{"formula": "C interstitial near the nitrided SiO2/4H-SiC interface on the polar (0001) and (000-1) faces", "case": "0.6 Å into the amorphous SiO2 from interface 2, the C face, (000-1), of 4H-SiC against nitrided SiO2, bonded to 1 C + 1 O at charge +2, bonded to 1 C + 1 O + 1 Si at charge -2", "xc": "HSE06 hybrid DFT", "remark": "one site in one model; includes a wider rearrangement of the stack; this method missed its lab check", "U_eff (q = +1) [eV]": -0.61}